First-principles data

| compound | space group | case | theory | remark | result |
|---|---|---|---|---|---|
| reaction HfCpCl3* → Hf(cyclo[CCHCHCHCH])Cl3* + H* on Hf/N-terminated HfN(100) | - | - | optB88-vdW//rev-vdW-DF2 | this method puts whole depositions too far uphill | surface reaction energy ΔE, each adsorbate in its own cell -0.85 eV |
| initially clean Nb(110) after adsorption of 4.3 S atoms per nm² | - | reaction H2S(g) → S(surface) + H2(g), 0.92 nm² slab cell | rev-vdW-DF2//r2SCAN+rVV10 | r2SCAN+rVV10 missed its lab check | integral reaction energy at this coverage, averaged from zero coverage -3.37 eV |
| hydroxylated (1̄11) surface of monoclinic HfO₂ with 2.3 terminal and 2.3 bridging OH groups per nm² | - | C atom (in C8H10O2Ru; bonded to O and Ru; one of 2 alike) of the adsorbed product of the step Ru(dmbd)(CO)3 → Ru(dmbd)(CO)2* + CO (dmbd = 2,3-dimethylbutadiene), coverage 0.76 × 10¹⁴ cm⁻² | HSE06 ΔSCF on r2SCAN+rVV10 geometries | its lab check passed, but had no case like this; the product may have lower forms | C 1s BE (vs. E_vac of the adsorbate-free surface, one-point calibration to experiment) 292.38 eV |
| uncovered (111) face of palladium | - | Si atom (in C6H18N3Si; bonded to 3 N, and to 2 Pd of the surface) of reacted SiH(NMe2)3 (split into C6H18N3Si (on Pd) and H (on Pd)), coverage 0.95 × 10¹⁴ cm⁻² | PBEsol ΔSCF on r2SCAN+rVV10 geometries | its lab check passed, but had no case like this; other products may be lower | E_B(Si 2p3/2) (E_F = 0, calibrated to one experimental line) 100.82 eV |
| O vacancy near the interface of HfO2/SiO2 on Si(001) (model 2) | - | d = 1.0 Å into a-SiO₂ from the second SiO₂–HfO₂ interface (#3), 2 Si nearest neighbours | HISS | one site in one model; one charge is only metastable; the same calculation in HSE06 missed its lab check | thermodynamic transition level ε(+1/0) relative to the Si valence band maximum -0.43 eV |
| monoclinic (P21/c) ZrO2 with Ca on 6.25% of the cation sites and compensating vacancies on 3.12% of the O sites | - | clamped to the polar phase's (001) plane at +2% biaxial strain, in its own lowest orientation, one quasi-random Zr30Ca2O62 cell | r²SCAN | not checked against measurements | mean static relative permittivity at constant strain 19.7; clamped static ε_⊥ with the long axis and the twofold axis in-plane 21.7; average high-frequency dielectric constant ε_∞ 4.71; smallest principal value of ε_r^S (static) 16.8; intermediate principal value of the clamped static dielectric tensor 20.5; largest eigenvalue of the static dielectric tensor at fixed strain 21.7 |
| surface reaction AlH(CH₃)₂(ads) → AlH(CH₃)(ads) + CH₃(ads) on Al/Rh-terminated RhAl(110) with preadsorbed Rh at a coverage of 15.8 nm⁻² | - | slab cell with a surface area of 1.01 nm² | rev-vdW-DF2 | this method missed its lab check on clean surfaces' barriers; a bond is so stretched that an adsorbate may be little more than its pieces; a pose with a barely broken bond is lower; an adsorbed state may be short-lived; it may split as it lands; the barrier may be far too high, as the top wasn't joined to the reactant; no saddle, as the path falls straight to the products | top of the proposed energy profile, referenced to the adsorbed reactant 0.27 eV |
| amorphous In-Ga-Zn oxide (In:Ga:Zn = 2:1:3) | - | In atom (with a share of the trapped electrons; neighbours O at 2.15, 2.19, 2.24 and 2.24 Å; nearest metal Ga at 2.66 Å; 4.97 Å from the defect) at interstitial H (charge -1; as a hydroxyl; nearest metals Zn at 2.4 Å, Ga at 2.4 Å, In at 2.6 Å, In at 2.8 Å and Zn at 3.0 Å) | HSE06 ΔSCF on r2SCAN geometries | not checked against measurements; a learned potential made the glass; metals trap two of the electrons, and in HSE06 such forms are almost never as stable as charge +1; without the cell's charged background, about 0.2 eV higher per unit of positive charge | In 3d XPS binding energy shift vs. the mean over In atoms in the defect-free film -0.35 eV |
| W2N | I41/amd | free-standing 0.75 nm thick (101) film, 12 atomic layers, both faces W-terminated and cut 0.94 Å above the next N/W layer, 300 K, current along [010] | RPBE on rescaled r2SCAN geometries | not checked against measurements; functionals differ widely on its moments | width-normalized ballistic conductance 5.57 G₀/nm; ballistic conductance per unit cross-sectional area 0.568 ×10¹⁵ S/m²; ballistic conductance per unit area relative to bulk 0.643; σ/σ_bulk (same constant τ) 0.456; majority-spin fraction of the ballistic conductance 56 % |
| otherwise clean GaN(10-10), with one Al atom in the nearest like top site that isn't bonded to the site | - | reaction NH3(g) + CH3* → NH2* + CH4(g) (exchange with a surface group; the molecule's H atom bonds to the surface group's C atom, and the rest of the molecule stays on the surface) at a surface Ga atom, a neighbouring N bears H, 1.32 nm² cell | r2SCAN+rVV10 | not checked against measurements; includes a rearrangement after desorption | desorption energy of the volatile product -0.11 eV |
| beta-Ga2O3 | C2/m | Li on Ga's site next to Sn on Ga's site, charge 0, spin 1/2, on the Ga site with 6 O at a mean 2.00 Å and the Ga site with 6 O at a mean 2.00 Å, about C1 symmetry, nucleus: Sn with 6 O at 1.96 to 2.14 Å, part of the defect, 4.79 Å from the atom with the most spin | DD-PBE0 on HSE06 geometries | - | Voronoi spin population of the atom 0.000 electrons |
| orthorhombic (Pca2_1) HfO₂(001) ferroelectric capacitor with Rh(110) electrodes at zero bias | - | 8 cation planes thick, fcc Rh strained to fit the film, abrupt single-domain model, polarization counted from cubic fluorite, polarized from bottom to top, with one O moved from the film's outermost layer into the electrode at the bottom interface, one per 79 Å², neutral cell, planes counted from the interface that the polarization points away from | r2SCAN+rVV10 | not checked against measurements | electronic density of states D(E_F) in cation layer 7 0.0056 per eV per cation; electronic density of states D(E_F) in cation layer 8 0.099 per eV per cation |
| a single Ga adatom on monolayer MoTe2 | - | - | transition-state theory on rev-vdW-DF2 with r2SCAN+rVV10's prefactor | the same calculation in r2SCAN+rVV10 missed its lab check on barriers | hopping rate per path in the easiest direction at 25 °C 2.4e+10 s⁻¹; hopping rate per path in the easiest direction at 100 °C 6.9e+10 s⁻¹; hopping rate per path in the easiest direction at 250 °C 2.3e+11 s⁻¹ |
| silicon carbide (SiC) | P6₃mc | silicon recoil atom, 4H, [1 -0.61 -0.39 0.7] PKA from one of the symmetry-inequivalent sites, CN = 4 (C), 192-atom box, 0 K, E_PKA = 81 eV, 33° off a NN direction, impact parameter b = 0.7 Å for Si at 3.0 Å downrange, single run | RPBE on r2SCAN geometries | not checked against measurements | total formation energy of the relaxed residual defects 5.99 eV |
| amorphous InGaZnO_x (In/Ga/Zn molar ratio 3/1/2) | - | O atom (bonded to 2 In, 1 Ga and 1 Zn; 3.04 Å from the defect) at an O vacancy holding two H (charge 0; as two H on metals; the missing O was bonded to 4 In; nearest metals In at 2.1 Å, In at 2.2 Å, In at 2.5 Å, In at 2.5 Å and Ga at 3.6 Å) | r²SCAN | such values missed their lab check; a learned potential made the glass | NQCC C_Q for ¹⁷O 4.10 MHz; quadrupolar asymmetry parameter η_Q 0.22 |
| N₂H₄(ads) → 2 NH₂(ads) on Mo(110) with 6.2 preadsorbed I atoms per nm² | - | slab cell with a surface area of 1.12 nm² | r2SCAN+rVV10//rev-vdW-DF2 | the same calculation in rev-vdW-DF2 missed its lab check on clean surfaces' barriers; only an estimate, as no saddle converged | E_a from the adsorbed reactant 0.85 eV; reverse activation barrier from the separately adsorbed products 3.40 eV; TS energy shift, covered minus clean surface, gas-referenced 1.11 eV |